Simulation summary

Compound, Symmetry, Case, Theory, Remark, Result
AlN, -, "O dopant on a N site neighboring a Zr dopant on an Al site (O_N–Zr_Al), charge 0, spin 1, about Cs symmetry, nucleus: Al with 4 N at 1.84 to 1.90 Å, 3.26 Å from the atom with the most spin, mean of 2 alike", DFT-HSE06, the ground state is unsure, ∫(ρ↑ − ρ↓) dV over the atom's Voronoi cell 0.012 electrons; s contribution to the site's PAW-sphere spin magnetisation 0.003 electrons; local p-channel spin population (PAW-sphere projection) 0.004 electrons; Nd↑ − Nd↓ in the atom's PAW sphere 0.001 electrons
ZnSe, -, "H interstitial (H_i), 1×10²⁰ cm⁻³ of defects in the +1 charge state, neglecting phonon-carrier scattering", r²SCAN + T-matrix and Boltzmann transport, "this method missed its lab check on dopants that give free carriers; the defect's scattering is probably a little low; rough, as an atom is too loosely held to be harmonic", lattice thermal conductivity at 300 K with defect scattering from force-constant changes only (defect mass neglected) 10.9 W/(m K)
OsAl, Pm-3m, Li on Os's site, DFT-r2SCAN, -, q_Bader(Li) 0.83 e; atomic magnetic moment of lithium 0 μ_B; defect relaxation volume 1.3 Å3; closest Li-Al contact 2.65 Å; closest Li-Os contact 2.99 Å
zinc-blende GaP, F-43m, Mn on Ga's site, DFT-r2SCAN, -, "nearest-neighbour Mn–P distance, charge state 0 2.36 Å; Mn dopant offset from the lattice site at q = 0 0.03 Å; nearest-neighbour Mn–P distance, charge state -1 2.38 Å; Mn dopant offset from the lattice site at q = -1 0.05 Å"
an extra Co atom in amorphous MgAl2O4, -, "charge +1, Fermi level at mid-gap, mean over cells' lowest sites", PBEsol on r²SCAN geometries, not checked against measurements; a learned potential made the glass, solution energy with bulk cobalt as the reference state 2.39 eV; incorporation energy relative to an isolated Co atom -3.43 eV
a-InZnO (In:Zn = 1:1), -, "O atom (bonded to 2 In and 1 Zn; 3.68 Å from the defect) at an O vacancy (charge 0; the missing O was bonded to 3 In; nearest metals In at 2.0 Å, In at 2.3 Å, In at 2.6 Å, Zn at 3.2 Å and Zn at 3.3 Å)", LAK on r²SCAN geometries, such values missed their lab check; a learned potential made the glass; it may ionize in a larger cell, oxygen-17 quadrupolar coupling C_Q 4.79 MHz
α-cristobalite SiO2(101) with 4.9 single Si-OH groups per nm², -, "etch step F2(g) → F (near the surface, with no covalent bond to it) + F (on the site's own Si), with none of the surface's bonds parted, where F isn't free, but shares its unpaired electron with O, 2.1 Å away (the first reaction of F2 near the Si-O back bond of (*O)3SiF), 1.63 nm² surface cell", transition-state theory on r²SCAN+rVV10, this method missed its lab check on barriers; a lower path may exist; a spin crossing wasn't calculated; another bond may react more easily, log10 of the first-order rate constant in s⁻¹ for reaction of the adsorbed reactant at 250 °C 0.7
the reaction Ni(CH2CHCH2)2* → Ni(CH2CHCH2)* + CH2CHCH2* on Ni/Si-terminated NiSi(111) precovered with 5.2 I per nm², -, 1.16 nm² cell, harmonic transition-state theory on r²SCAN+rVV10//rev-vdW-DF2, "the same calculation in rev-vdW-DF2 missed its lab check on clean surfaces' barriers; the layer rearranges into a higher form than its reference, and a lower one may exist; the saddle has no imaginary mode on a rigid slab; the surface itself rearranges; may be too fast, as any rise to the separated fragments isn't counted", lg(k_fwd/s⁻¹) at 200 °C 10.3; lg(k_fwd/s⁻¹) at 300 °C 10.8; lg(k_fwd/s⁻¹) at 400 °C 11.1
aqueous Si–Si hydrolysis of the silicon model cluster Si(OH)3–SiH(SiH3)2, -, associative reaction in pure water with 3 more waters included explicitly, ωB97M-V/SMD//B3LYP-D4, this method missed its lab check; the change with temperature is unreliable, Gibbs energy of activation at 80 °C taken as the largest increase from the reactants or any preceding minimum 96.0 kJ/mol; log10 of the pseudo-first-order Eyring rate constant per bond in s⁻¹ at 80 °C in pure water -1.3; Gibbs energy of activation at 160 °C taken as the largest increase from the reactants or any preceding minimum 111.4 kJ/mol; log10 of the pseudo-first-order Eyring rate constant per bond in s⁻¹ at 160 °C in pure water -0.5
vitreous MgSiO3, -, "one triplet O2 molecule, deepest energy well in a single cell, centered 2.25 Å from the closest atom of the undisturbed matrix, with a closest contact of 2.48 Å between O and Mg", rev-vdW-DF2 on r²SCAN+rVV10 geometries, not checked against measurements; a learned potential made the glass; the search can miss sites where the gas takes an electron or reacts, "ΔE_sol (free gas → dissolved state, negative if exothermic) 0.48 eV"
H_W in W(100) (site depth 3.1 Å), -, "H at the side of the vacancy, vacancy formation included", rev-vdW-DF2, this method missed its lab check on pure metals, "substitution energy of H for W, H from gaseous ½ H2, W returned to solid W 2.90 eV; segregation energy ΔE_seg referenced to a like site 4.6 Å beneath the surface (negative values favour this site) -0.49 eV"
(0001) surface of β-Si3N4 covered with NH2 (6.0 nm⁻²) and NH (6.0 nm⁻²), -, "reaction N-Ti(NMe2)3* + NH3 + NH3 → N-Ti(NH2)(NMe2)2* + HNMe2 + NH3 (co-reactant's ligand exchange; following N-H* + Ti(NMe2)4 → N-Ti(NMe2)3* + HNMe2; the grafted Ti is bonded to one NH of the surface), 1.50 nm² supercell", r²SCAN+rVV10, -, "zero-point vibrational energy (ZPVE) correction to the barrier from the adsorbed state -0.11 eV; ΔZPE‡ relative to the separated reactants 0.08 eV; zero-point correction to the co-adsorption energy of both molecules before reaction 0.20 eV; ΔE_ZPE of reaction, separated products minus separated reactants 0.07 eV"
hexagonal La2O3, P-3m1, Co on La's site, DFT-r2SCAN, -, "number of singly occupied orbitals in the -3 charge state 1; on-site magnetic moment of Co in the +4 charge state, integrated over the PAW sphere 2.39 μ_B; on-site magnetic moment of Co in the +3 charge state, integrated over the PAW sphere 2.27 μ_B; on-site magnetic moment of Co in the +1 charge state, integrated over the PAW sphere 3.11 μ_B; on-site magnetic moment of Co in the 0 charge state, integrated over the PAW sphere 2.94 μ_B; on-site magnetic moment of Co in the -1 charge state, integrated over the PAW sphere 2.58 μ_B"
the gas-phase dissociative ionization e⁻ + MgCp(OSiMe3) → MgCp⁺ + OSiMe3 + 2 e⁻, -, -, ωB97M-V//ωB97X-D3(BJ), not checked against measurements, thermochemical reaction threshold ΔE(0 K) 11.49 eV
aqueous silicon oxynitride etch step in which water breaks the Si-O bond of the model cluster Si(NH2)2(OH)-OSiH3 with the help of NH3, -, "3 extra explicit H2O, [etchant] = 1 M, associative alternative to the lowest pathway found", ωB97M-V/C-PCM//B3LYP-D4, this method missed its lab check, Gibbs energy of activation at 25 °C taken as the largest increase from the reactants or any preceding minimum 74.0 kJ/mol
N vacancy with added S near the interface of Si3N4 on the polar faces of GaN, -, "interface 1 between GaN (Ga face, (0001)) and amorphous Si3N4, 1.2 Å into the Si3N4", DFT-HSE06, one site in one model; not checked against measurements, "binding energy of S relative to a free S atom (positive if bound), charge state +1 before and after binding 5.37 eV; binding energy of S in the p-type limit (EF at the GaN VBM, free-atom reference, positive if bound) 3.65 eV; S removal energy referenced to the free atom at EF = (Ec + Ev)/2 of GaN (positive if bound) 5.37 eV; BE w.r.t. free S atom (positive = bound, EF at GaN CB edge) 4.55 eV"
gas-phase dissociative electron attachment e⁻ + WO2(OtBu)2 → WO2(OtBu)⁻ + OtBu, -, -, r²SCAN-D4//ωB97X-D3(BJ), not checked against measurements, thermochemical reaction threshold ΔE(0 K) 2.96 eV
Ir_i in amorphous GeSe2, -, "q = +1 e, Fermi level in mid-gap, arithmetic mean over the global-minimum sites of the cells", PBEsol on r²SCAN geometries, not checked against measurements; a learned potential made the glass; the guest binds to a flaw of the glass in some cells, solution energy with bulk iridium as the reference state -0.50 eV; incorporation energy relative to an isolated Ir atom -8.88 eV
CoSi2, Fm-3m, "interstitial P (P_i) diffusion, at rest: P in a Co site, Co expelled, highest 3D-diffusion saddle, P neighbours 3 Si, 3 Co, host Si off lattice sites", DFT-r2SCAN, "rough, from a coarse k-mesh", defect relaxation volume 17.3 Å3
reaction CH3OH* → CH3* + OH* on Ru(10-15) precovered with 1.2 dmbd per nm², -, "1.69 nm² cell, dmbd: 2,3-dimethylbutadiene", RPBE//rev-vdW-DF2, -, Ea from the adsorbed reactant 1.46 eV; reverse reaction barrier with respect to separately adsorbed products 2.85 eV; saddle-point energy with respect to the gaseous reactant 1.16 eV
vapor-phase conversion of W(CO)5 into WH(SH)(CO)5 via H2S oxidative addition, -, -, r²SCAN-D4//ωB97X-D3(BJ), the same calculation in ωB97M-V missed its lab check on transition metals' reaction enthalpies; the path may end in a higher isomer of the product, reaction enthalpy ΔHr (298 K) -61.9 kJ/mol
OH⁻-mediated scission of the Si–Sb bond in SiF3–SbH2 in water (Si:Sb cluster model), -, "3 added explicit waters, c(etchant) = 1 mol/L, along the associative path", PBE0-D3(BJ)/SMD//B3LYP-D4, this method missed its lab check, Gibbs free energy change from the separated reactants to the product complex at 25 °C -126.3 kJ/mol
amorphous phase of In-Ga-Zn-O with 1:3:2 cation stoichiometry, -, "O atom (bonded to 1 In, 1 Ga and 2 Zn; 3.63 Å from the defect) at an O vacancy holding one H (charge +1; as H on metal; the missing O was bonded to 2 Ga and 2 Zn; nearest metals Zn at 1.7 Å, Ga at 1.9 Å, Ga at 2.3 Å, Zn at 2.4 Å and Ga at 3.4 Å)", HSE06 on r²SCAN geometries, such values missed their lab check; a learned potential made the glass, oxygen-17 quadrupolar coupling C_Q 3.79 MHz
chlorine incorporated in place of oxygen in an amorphous In-Ga-O network (In-to-Ga ratio of 2 to 1), -, -, DFT-r2SCAN, a learned potential made the glass; not checked against measurements; only 4 of 8 sites gave a value; the sites that gave a value needn't be typical, "standard deviation over sites of the reaction energy for filling the O vacancy from ½Cl2 (charge +2 when empty, +1 when filled, Fermi level at the CBM) 0.28 eV"
TaSi2, P6222, "Y diffusion via vacancies, Ta-site substitutional–vacancy pair, vacancy also on the Ta site", PBEsol on r²SCAN geometries, not checked against measurements, "Eb(solute–vacancy), with Eb > 0 for attraction 0.22 eV"
"free-standing ZrO2 slab (parent phase: polar orthorhombic Pca21, orientation: (011), cation layers: 6)", -, "polar axis along c, 3 H2O adsorbed on each surface and 1 H⁺ transferred from the positive to the negative surface per 38 Å² cell", one-shot HSE06 on r²SCAN+rVV10 orbitals and geometries, not checked against measurements; the bare film is only metastable, H2O adsorption energy per cell relative to the bare film (negative = favorable) -8.103 eV
GaAs, -, "O dopant on an As site neighboring a Si dopant on a Ga site (O_As–Si_Ga), charge -1, spin 1/2, about Cs symmetry, nucleus: O with 1 Si at 1.60 Å and 1 Ga at 1.95 Å, part of the defect, 2.95 Å from the atom with the most spin", DFT-HSE06, "this charge is never the stable one; rough, as it's sensitive to the k-mesh", Fermi contact hyperfine coupling a_iso of ¹⁷O -2.99 MHz; ¹⁷O anisotropic HFCC A_aniso (A∥ = A_iso + 2A_aniso) -2.33 MHz
zinc-blende ZnS, F-43m, Br dopant on a S site (Br_S), DFT-r2SCAN, -, bromine Bader net charge at a total defect charge of +1 -0.56 e
"the aqueous cleavage of the Zn-O bond of Zn(OH)(H2O)2-OSn(OH)3 (a cluster model of an oxide of In, Ga, Zn or Sn, such as IGZO or ITO) by HF with H3O⁺", -, "3 further explicit waters, etchant at 1 mol/L, its parts already together, a path on which the metal first binds the new group", ωB97M-V/SMD//B3LYP-D4, "this method missed its lab check; includes the metal's uptake of water; the metal may hold too few waters; forms with a further bridge, which can be much lower, were left out", Gibbs free energy change from the separated reactants to the product complex at 25 °C -155.4 kJ/mol
"product complex (PC) for SiH3N(CH3)2 + CH3C(O)OH → SiH3OC(CH3)(O) + HN(CH3)2 (protolysis, gas phase)", -, singlet spin state, PBE0-D3(BJ)//ωB97X-D3(BJ), not checked against measurements, ΔH(298 K) relative to separated reactants -70.0 kJ/mol
a-InGaO (In:Ga = 1:5), -, "O atom (bonded to 1 In and 2 Ga; 3.83 Å from the defect) at interstitial H (charge -1; as a hydroxyl; nearest metals Ga at 2.2 Å, Ga at 2.3 Å, Ga at 2.3 Å, Ga at 2.6 Å and Ga at 2.7 Å)", HSE06 on r²SCAN geometries, "such values missed their lab check; a learned potential made the glass; metals trap two of the electrons, and in HSE06 such forms are almost never as stable as charge +1; includes a lasting rearrangement of the glass", oxygen-17 quadrupolar coupling C_Q 5.77 MHz
Si(100)-(2×1):Br (one Br on each dimer atom) with 0.8 Br per nm² replaced by F, -, "reaction Br(surface) + HF(g) → F(surface) + HBr(g), 1.18 nm² surface cell", rev-vdW-DF2//r²SCAN+rVV10, r2SCAN+rVV10 missed its lab check on metals, mean energy change of the reaction on going from zero to this coverage -0.14 eV